DFT results

Compound & Case & Functional & Remark & Result \\
\hline
tetragonal P42/nmc Hf0.5Zr0.5O2 with Ga substituting 6.25% of the cation sites and charge-compensating vacancies on 1.56% of the O sites & clamped to the polar phase's (111) plane at -3% biaxial strain, in its own lowest orientation, one quasi-random Hf15Zr15Ga2O63 cell & DFT-PBEsol & the same calculation in r2SCAN+rVV10 missed its lab check; the tetragonal cell is distorted, and is tetragonal only on average & energy relative to the antipolar Pbca film -46.5 meV per formula unit \\
gas-phase reaction Hf(iPr)Cl3 → HfCl3 + iPr & - & PBE0-D3(BJ) & not checked against measurements & bond dissociation enthalpy (BDE) at 298 K 276.0 kJ/mol; entropy change of the reaction at 298 K and 1 bar 178 J/(mol K) \\
gaseous TaCl3(NMe2)⁻ & singlet, anion of: trichloro(dimethylamido)tantalum & ωB97X-D3(BJ) & a ground state's spin is unsure & shortest centre–ligand Ta–Cl bond distance 2.374 Å; max. central atom-ligand distance d(Ta-Cl) 2.395 Å; Ta–N distance 1.958 Å; smallest ∠(Cl–Ta–Cl) 93 °; maximum Cl–Ta–Cl valence angle 156 °; smallest Cl–Ta–N bond angle 94 ° \\
rutile SnO2 & nearest-neighbor N_O–H_i pair, charge +1, spin 1/2, about Cs symmetry, nucleus: N with 3 Sn at 2.10 to 2.13 Å, part of the defect and with the most spin & r²SCAN on HSE06 geometries & a lower, rearranged state exists; in a test radical the isotropic part was over 25% off the all-electron value & isotropic part of the nitrogen-14 hyperfine tensor 59.8 MHz; ¹⁴N dipolar HFCC A_dip (A∥ = A_iso + 2A_dip) 41.5 MHz \\
low-density amorphous InGaZnO4 (5.53 g/cm³) & Zn atom (with a share of the trapped electrons; neighbours O at 1.99, 2.02 and 2.15 Å; nearest metal Ga at 2.44 Å; 2.67 Å from the defect) at an O vacancy holding one H (charge -1; as H on metal; the missing O was bonded to 2 In and 1 Zn; nearest metals In at 2.0 Å, In at 2.1 Å, Zn at 2.7 Å, Zn at 3.5 Å and In at 3.6 Å) & HSE06 on r²SCAN geometries & such values missed their lab check; a learned potential made the glass; it may ionize in a larger cell; metals trap two of the electrons, and in HSE06 such forms are almost never as stable as charge +1 & ⁶⁷Zn quadrupole coupling C_Q (eQV_zz/h) 38.9 MHz; quadrupolar asymmetry parameter η_Q 0.15 \\
atomic O adsorbed on β-Si3N4(0001) with 6.0 F and 6.0 NH per nm² & coverage 0.67 per nm² & r²SCAN+rVV10 & a bond of the surface opens & total Bader charge summed over the adsorbate atoms, net of nuclear charge -1.00 e; vacuum level shift upon adsorption 0.12 eV; absolute value of the Hirshfeld magnetic moment on the adsorbate 0.00 Bohr magnetons \\
gas-phase dissociative electron attachment e⁻ + SiH2(OiPr) → SiH(OiPr)⁻ + H & - & B2GP-PLYP-D3(BJ)//ωB97X-D3(BJ) & not checked against measurements & reaction threshold energy from thermochemistry at 0 K 1.99 eV \\
pair of bare Mo(110) and, as its reference, amorphous SiO2 with 4.1 OH/nm² & initial uptake of Mo(CO)6 after the inhibitor butylphosphonic acid (100 Pa; a full layer wherever it stays), precursor at 10 Pa & transition-state theory on rev-vdW-DF2//r²SCAN+rVV10 (no better than guessing on published processes) & this method missed its lab check on sticking probabilities; first steps on ideal surfaces, not a film's selectivity; one patch of a glass that a learned potential made; the slab has a lower form; this approach missed its lab check on selectivity; uptake on Mo(110) may be too low; uptake on SiO2 may be too high & decadic logarithm of the uptake rate ratio r(Mo(110))/r(SiO2) at 150 °C -64.2; decadic logarithm of the uptake rate ratio r(Mo(110))/r(SiO2) at 250 °C -52.7 \\